Computed values

[r2SCAN+rVV10] hcp Ru(0001) / one sheet of 2H-MoS2 / hcp Ru(0001) junction, from the bottom layer upward, supercells of 4:3:4 surface cells, maximum applied strain 1%, layer-to-layer rotations of 30° then 30° in the close-packed rows, zigzag rows for the sheet (remark: the same calculation in r2SCAN missed its lab check; an idealized interface): work of adhesion (between the 2H-MoS2 and the upper Ru) = 1.88 J/m²
[r2SCAN on r2SCAN+rVV10 geometries] amorphous Si:H at 10 at.% H concentration (cell composition H12Si108), one NH3 molecule (remark: not checked against measurements; a learned potential made the glass; for the intact gas, which may also react with the glass; in some cells the gas only turns or shifts at the saddle, or the barrier is only a lower bound for its path, or a lower path may be missing, or the top is approximate, as no saddle converged, or what the saddle joins is unconfirmed, or another electronic state may be lower): barrier to permeation (highest point of the easiest path through the glass, relative to the free gas, median over 5 cells) = 2.87 eV
[transition-state theory on optB88-vdW//r2SCAN+rVV10] pristine TiN(100), reaction imidazole → C3H3N2* + H* (by C-H scission, with the H going to the surface's N), in-plane cell area 1.16 nm², pressure of the gas 10 Pa (remark: r2SCAN+rVV10 missed its lab check on sticking probabilities; its electronic state is in doubt; the product can fall back, so it assumes a further step that takes 1 s; with estimated vibrations): log10 of the net rate per site in s⁻¹, ignoring competing reactions (150 °C) = -9.5, log10 of the net rate per site in s⁻¹, ignoring competing reactions (250 °C) = -10.1, log10 of the net rate per site in s⁻¹, ignoring competing reactions (350 °C) = -10.5, log10 of the net rate per site in s⁻¹, ignoring competing reactions (450 °C) = -10.8
[ωB97M-V//ωB97X-D3(BJ)] gas-phase DI channel e⁻ + SFBr → 2e⁻ + SF⁺ + Br (remark: not checked against measurements): thermochemical threshold energy at 0 K = 12.40 eV
[CCSD(T)//ωB97X-D3(BJ)] gaseous IrOI, name: iodooxoiridium (remark: not checked against measurements; a ground state's spin is unsure; probably a little low, as the bonds to iodine come out too short): vertical electron affinity = 2.43 eV
[harmonic transition-state theory on rev-vdW-DF2] elementary step Al(N(CH3)2)(C2H5)* → N(CH3)2* + Al(C2H5)* on Al3Ta(110) with Al termination (remark: this method missed its lab check on barriers): log10 of the forward rate constant in s⁻¹ (200 °C) = 3.7, log10 of the forward rate constant in s⁻¹ (300 °C) = 5.5, log10 of the forward rate constant in s⁻¹ (400 °C) = 6.7, log10 of the backward rate constant in s⁻¹ (300 °C, per site at unit coverages) = 9.5
[PBE0-D3(BJ)//ωB97X-D3(BJ)] gas-phase dissociative electron attachment e⁻ + AlMe2Et → AlMe2 + C2H5⁻ (remark: not checked against measurements): thermochemical threshold energy at 0 K = 3.49 eV
[CCSD(T)//ωB97X-D3(BJ)] gas-phase DI channel e⁻ + LaCl2(NCO) → 2e⁻ + LaCl(NCO)⁺ + Cl (remark: not checked against measurements): thermochemical threshold energy at 0 K = 11.10 eV
[r2SCAN] beta-Ga2O3 (C2/m) containing 1.6×10²¹ bromine atoms per cubic centimeter in place of 2.78% of its oxygen atoms, periodic array of neutral dopants, site beside 3 Ga (1 of them tetrahedral), at the undoped r2SCAN lattice, no spin-orbit coupling (remark: not checked against measurements; forms that distort the whole host were lower): dopant scattering potential for electrons (rms matrix element times cell volume, between states 0.67 Å⁻¹ apart and 1.21 eV from the band edge) = 55 eV Å³
[r2SCAN] WSi2 (tungsten silicide) [I4/mmm], Cu incorporated on the Si sublattice (Cu_Si): relaxation volume (225-site supercell) = 0.8 Å³, distance from the defect atom to the nearest Si atom = 2.50 Å, Bader charge of the Cu defect atom = -0.17 e
[ωB97M-V/SMD//B3LYP-D4 with 12 explicit outer waters] aqueous half-reaction [MnO4]⁻ + e⁻ ⇌ [MnO4]²⁻ (remark: the method's mean absolute error on like measurements is 0.19 V): standard reduction potential vs SHE = 1.31 V
[HSE06 on r2SCAN+rVV10 geometries] Gd-doped monoclinic Hf0.5Zr0.5O2 (P21/c) with Gd on 6.25% of cation sites and charge-compensating vacancies on 1.56% of O sites, εxx = εyy = -1% referred to the polar phase's (001) plane, this phase's own lowest-energy orientation, one SQS realization, Hf15Zr15Gd2O63 (remark: not checked against measurements; 4f levels left out): calculated band gap (counting any defect levels) = 5.36 eV
[HSE06 on r2SCAN geometries] amorphous In-Ga oxide (In:Ga = 1:5), Ga atom (bonded to 5 O; 3.05 Å from the defect) at an O vacancy holding two H (charge +2; as one H on metal and a hydroxyl; the missing O was bonded to 1 In and 3 Ga; nearest metals Ga at 1.9 Å, Ga at 2.2 Å, Ga at 2.3 Å, In at 2.5 Å and Ga at 3.6 Å) (remark: such values missed their lab check; a learned potential made the glass; the sign means little, as η is near 1): quadrupole coupling C_Q of ⁷¹Ga = 17.2 MHz
[HISS] fluorine substituting for oxygen in amorphous indium gallium zinc oxide (In:Ga:Zn = 2:3:1), for EF at the conduction band minimum and ½F2 and ½O2 reservoirs, at the oxygen site formerly bound to indium at 2.05, 2.08 and 2.11 Å (remark: a learned potential made the glass; not checked against measurements; one site in one model; the ion has left its site, so it's more like an interstitial near a neutral vacancy): formation energy (charge -1) = 0.19 eV
[HSE06 ΔSCF on r2SCAN+rVV10 geometries] amorphous SiO2 with 4.1 OH per nm², C atom (in a molecule with no bond to the surface; bonded to 3 H and N; one of 4 alike) of intact adsorbed Zr(NEtMe)4, coverage 0.69 per nm² (remark: not checked against measurements; one small patch, and a learned potential made the glass; the surface is metastable, as it has a lower form; at best metastable, as a reacted form is lower): core-level C 1s binding-energy shift (relative to C bonded to 3 H and N in gaseous Zr(NEtMe)4) = 0.14 eV
[r2SCAN] diamond cubic Si [Fd-3m], Ta migration by the interstitial mechanism, path: the lowest for long-range travel, charge 0 (remark: a change of spin could lower the barrier): migration barrier = 2.54 eV
[ωB97X-D3(BJ)] gaseous Al(vinyl)Cl2, name: dichloro(vinyl)aluminium: Hirshfeld charge on the Al atom = 0.55 e, Hirshfeld charge on the vinyl ligand = -0.15 e, Hirshfeld charge on each Cl atom = -0.20 e
[r2SCAN-D4//ωB97X-D3(BJ)] gas-phase dissociative electron attachment e⁻ + Ti(NHMe)4 → Ti(NHMe)3 + NHMe⁻ (remark: not checked against measurements): thermochemical threshold energy at 0 K = 3.19 eV
[r2SCAN on r2SCAN+rVV10 geometries] a-TiO2, one Ne atom (remark: not checked against measurements; a learned potential made the glass): solution energy at the lowest site (from the free gas, negative if bound, median over 5 cells) = 0.31 eV
[r2SCAN+rVV10] single Ru adatom on W(110) with 0.25 ML Mg substituted into the top layer (remark: this method missed its lab check on metal adatoms; the added element's arrangement is assumed): adsorption energy from the free atom (negative if bound) = -6.774 eV
[r2SCAN + Boltzmann transport with a constant mean free path] BaMg2 [P63/mmc], r2SCAN structure (remark: not checked against measurements): transverse orbital magnetoresistance Δρ/ρ (averaged over three axes, with field times mean free path at 100 T nm) = 3.0 %, transverse orbital magnetoresistance Δρ/ρ (averaged over three axes, with field times mean free path at 1000 T nm) = 76 %, longitudinal orbital magnetoresistance Δρ/ρ (averaged over three axes, with field times mean free path at 100 T nm) = 1.2 %, longitudinal orbital magnetoresistance Δρ/ρ (averaged over three axes, with field times mean free path at 1000 T nm) = 17 %
[r2SCAN-D4//ωB97X-D3(BJ)] gas-phase dissociative electron attachment e⁻ + GaMe2(iPr) → GaMe2 + iPr⁻ (remark: not checked against measurements): thermochemical threshold energy at 0 K = 2.95 eV
[HSE06 on r2SCAN geometries] InP (indium phosphide) [F-43m], APB on (110), offset in-plane from the ideal structure, fixed normal stress giving 3% elongation along the normal, incl. work against it, fault separation d = 30 Å (remark: not checked against measurements): calculated band gap narrowing = 0.354 eV, valence band edge relative to the perfect crystal's = 0.330 eV, conduction band edge relative to the perfect crystal's = -0.025 eV, calculated band gap without the fault = 1.090 eV
[r2SCAN ΔSCF on r2SCAN+rVV10 geometries] bare Ru(0001), Si atom (bonded to 3 Ru of the surface) of the adsorbed product of the step SiH2* → SiH* + H* (earlier: SiH4 dissociates at its bond to H, then the fragment gives H to the face), coverage 0.99 per nm² (remark: its lab check passed, but had no case like this; one H had left the Si atom beforehand, which the equation doesn't show; the product may have lower forms): core-level Si 2p3/2 binding energy (from the Fermi level, calibrated to one measured line) = 98.41 eV
[r2SCAN + a Boltzmann size-effect model] Ca-Mg-Pd compound Ca2MgPd2 [Immm], (010) single crystal, in-plane transport perpendicular to [100], fully diffuse surface scattering (p = 0) (remark: not checked against measurements; its bulk resistivity comes from a calculation that missed its lab check): thin-film resistivity at 295 K (5 nm thick) = 21.3 μΩ cm, thin-film resistivity at 295 K (10 nm thick) = 15.3 μΩ cm, thin-film resistivity at 295 K (20 nm thick) = 11.9 μΩ cm
[r2SCAN] NbSi2 (niobium silicide) [P6_222], freestanding 0.66 nm thick membrane with (0001) surface orientation, made, 3-layer slab at 300 K, current in the [10-10] direction (remark: not checked against measurements): ballistic conductance per width = 4.78 G₀/nm, ballistic conductance per cross-sectional area = 0.562 ×10¹⁵ S/m², ratio to the bulk's ballistic conductance per area = 1.63, ratio to the bulk's conductivity (at the same constant relaxation time) = 1.36
[r2SCAN+rVV10//rev-vdW-DF2] reaction of adsorbed Rh(CH2CHCH2) with adsorbed H to give adsorbed Rh and adsorbed CH3CHCH2 on the (111) surface of rhodium (remark: the same calculation in rev-vdW-DF2 missed its lab check; the saddle is only one stage's, and another may be higher; DFT didn't follow the whole path; the slab's lower magnetic state isn't used): activation barrier from the separately adsorbed reactants = 0.74 eV
[HSE06] YAG (Y3Al5O12) [Ia-3d], Si incorporated on the Al sublattice (Si_Al), Wyckoff position 24d, 4 O neighbors, mean distance 1.77 Å, chemical potentials referenced to the elemental phases (Δμi = 0) (remark: not checked against measurements): formation energy with Fermi level in mid gap = -0.11 eV, most stable charge with Fermi level in mid gap = 1 e, formation energy with Fermi level at valence band top (charge +1) = -3.26 eV, formation energy with Fermi level at valence band top (charge 0) = 2.76 eV
[PBE0-D3(BJ)/SMD//B3LYP-D4 with no outer waters] stepwise complex formation equilibrium [WF5(H2O)] + F⁻ ⇌ [WF6]⁻ + H2O in aqueous medium (remark: the same calculation in ωB97M-V/SMD missed its lab check; the method's mean absolute error on like measurements is 8.8 log units): log10 of the binding constant at 25 °C = 24.3
[r2SCAN] indium zinc oxide (amorphous, 2 In per 1 Zn), O atom (bonded to 3 In; 3.88 Å from the defect) at an O vacancy holding one H (charge -1; as H on metal; the missing O was bonded to 3 In; nearest metals In at 2.0 Å, In at 2.0 Å, In at 2.2 Å, In at 3.3 Å and In at 3.8 Å) (remark: such values missed their lab check; a learned potential made the glass; the structure isn't a minimum in HSE06; it may ionize in a larger cell; metals trap two of the electrons, and in HSE06 such forms are almost never as stable as charge +1; includes a lasting rearrangement of the glass): quadrupole coupling C_Q of ¹⁷O = 4.03 MHz, field-gradient asymmetry η = 0.60
[RPBE//r2SCAN+rVV10] surface formed by adsorbing HF on bare AlN(10-10) at an areal density of 3.2 nm⁻², 0.93 nm² slab cell: shift of the vacuum level from the unmodified surface (against the potential deep in the slab) = 1.24 eV
[r2SCAN] a-InGaZnO4 at a low density of 5.24 g/cm³, O atom (bonded to 4 In; 3.98 Å from the defect) at an O vacancy holding one H (charge -1; as H on metal; the missing O was bonded to 2 In and 2 Zn; nearest metals In at 1.7 Å, Zn at 1.8 Å, In at 2.1 Å, Zn at 2.3 Å and Ga at 3.4 Å) (remark: such values missed their lab check; a learned potential made the glass; it may ionize in a larger cell; metals trap two of the electrons, and in HSE06 such forms are almost never as stable as charge +1): quadrupole coupling C_Q of ¹⁷O = -2.33 MHz, field-gradient asymmetry η = 0.73